MoO* on Mo(321) was studied in rev-vdW-DF2, where its d_min(Mo_ads-Mo_surf) equals 2.40 Å, its closest O(ads)–Mo(surf) contact equals 2.02 Å and its Mo–O bond distance in the adsorbate equals 2.06 Å.
Within rev-vdW-DF2, MoO(H2O)N adsorbed on Mo/N-terminated β-Mo2N(001) is found to have a d_min(Mo_ads-Mo_surf) of 2.53 Å, a closest N(ads)–Mo(surf) contact of 2.09 Å, a closest O(ads)–Mo(surf) contact of 2.03 Å, a Mo–N bond distance in the adsorbate of 1.81 Å, a longest Mo–O bond in the adsorbed species of 2.22 Å and a longest O–H bond in the adsorbed species of 0.99 Å.